DFT results

compound, system, theory, remark, result
OH-terminated α-cristobalite SiO₂(101) with 4.9 single Si-OH groups per nm², "band of the rock of OH2 bonded to La (mixed with the wag of OH2 bonded to La; one mode per cell) at the reacting site after the step La-O-H* + Hf(NMe2)4 → La-O-Hf(NMe2)3* + HNMe2 (earlier: LaCp3 binds at O-H and loses Cp as CpH, then H2O replaces the grafted group's Cp with OH, releasing CpH (twice)), 1.6 nm² cell", GGA-PBEsol, "not checked against measurements; another conformer than in r2SCAN+rVV10; other bonds also changed, which the equation doesn't show; the product may have lower forms", surface-normal component of the infrared intensity per cell 170 km/mol
bare amorphous InGaZnO4, "band of the rock of CH3 bonded to Al (mixed with the Al-C stretch of CH3 bonded to Al; the 3rd highest in wavenumber of 4 such; one mode per cell) at the reacting site before the step AlMe2* → AlMe* + Me* (earlier: AlMe3 monomer dissociates at its bond to Me), 1.2 nm² cell", GGA-PBEsol, "not checked against measurements; one small patch, and a learned potential made the glass", surface-normal component of the infrared intensity per cell 1.2 km/mol
hydroxylated (1̄11) face of monoclinic-phase HfO₂ with singly coordinated OH at 2.3 nm⁻² and bridging OH at 2.3 nm⁻², "band of the O-H stretch of hydrogen-bonded OH bonded to two Hf (one mode per cell) at the reacting site before the step OH* + MeSO3H → O3SMe* + H2O, 1.3 nm² cell", r2SCAN+rVV10, not checked against measurements, surface-normal component of the infrared intensity per cell 38 km/mol
bare α-Al2O3(0001), "band of the Al-O stretch of O bonded to three Al and Hf (mixed with the Hf-O stretch of O bonded to Al and Hf; symmetric Hf-O stretch of O bonded to three Al and Hf; one mode per cell) at the reacting site after the step HfCl3* → HfCl2* + Cl* (earlier: HfCl4 dissociates at its bond to Cl), 1.4 nm² cell", rev-vdW-DF2, "not checked against measurements; other bonds also changed, which the equation doesn't show; the product may have lower forms", surface-normal component of the infrared intensity per cell 15 km/mol
bare rhodium (111) substrate, "band of the Al-C stretch of CH3 bonded to Al (mixed with the rock of CH3 bonded to Al; one mode per cell) at the reacting site before the step Cl* + AlMe2* → AlMe2Cl (earlier: AlMe2Cl monomer dissociates at its bond to Cl), 1.0 nm² cell", rev-vdW-DF2, not checked against measurements, surface-normal component of the infrared intensity per cell 17 km/mol
"zinc-blende ZnS(110), with one H2S for each top Zn, a third of them split into SH and H", "band of the Mo-O stretch of O bonded to Mo (the lower in wavenumber of 2 such; one mode per cell) at the reacting site after the step S-H* + MoO2Cl2 → S-MoO2Cl* + HCl, 1.2 nm² cell", GGA-PBEsol, not checked against measurements; the product may have lower forms, surface-normal component of the infrared intensity per cell 6.4 km/mol
bare ruthenium (0001) substrate, "band of the rock of CH3 bonded to O (2 modes per cell) at the reacting site before the step OMe* → H2C=O* + H* (earlier: OMe is adsorbed alone), 1.0 nm² cell", rev-vdW-DF2, not checked against measurements, surface-normal component of the infrared intensity per cell 0.0 km/mol
otherwise H-passivated (110) surface of Si, "band of the Si-H stretch of SiH bonded to three Si (one mode per cell) at the reacting site before the step SiH2Cl* → SiH* + HCl(g) (at two bonded surface atoms (Ge-SiH2Cl and Ge-H)), 1.3 nm² cell", r2SCAN+rVV10, not checked against measurements, surface-normal component of the infrared intensity per cell 10 km/mol
"Ge(100)-(2×1), with one SH and one H on each dimer, and every SH on the same side of the row", "band of the S-H stretch of SH bonded to Ge (mixed with the S-H stretch of weakly hydrogen-bonded SH bonded to Ge; 2 modes per cell) at the reacting site before the step S-H* + Hf(NMe2)4 → S-Hf(NMe2)3* + HNMe2, 1.3 nm² cell", GGA-PBEsol, not checked against measurements, surface-normal component of the infrared intensity per cell 0.0 km/mol
4H-SiC(0001) surface with each topmost Si atom terminated by one OH group, "band of the Mo-O stretch of O bonded to Mo (mixed with the bend of OH bonded to Si; one mode per cell) at the reacting site after the step O-H* + MoO2Cl2 → O-MoO2Cl* + HCl, 1.0 nm² cell", GGA-PBEsol, "not checked against measurements; an idealized termination; the product may have lower forms; rough, from few k-points", in-plane infrared intensity I_x + I_y per cell 150 km/mol
amorphous Si₃N₄ surface carrying 4.3 × 10¹⁴ NH₂/cm² and 4.3 × 10¹⁴ NH/cm², "band of the antisymmetric Si-N stretch of N bonded to Hf and three Si (the lower in wavenumber of 2 such; one mode per cell) at the reacting site after the step N-H* + HfCl4 → N-HfCl3* + HCl, 1.2 nm² cell", GGA-PBEsol, "not checked against measurements; one small patch, and a learned potential made the glass; the product may have lower forms", surface-normal component of the infrared intensity per cell 6.4 km/mol
bare AlN(101̄0) surface with no adsorbates, "band of the C-H stretch of CH3 bonded to N (the highest in wavenumber of 6 such; one mode per cell) at the reacting site after the step Hf(NMe2)4 → Hf(NMe2)3* + NMe2*, 0.9 nm² cell", r2SCAN+rVV10, not checked against measurements; the product may have lower forms, surface-normal component of the infrared intensity per cell 0.6 km/mol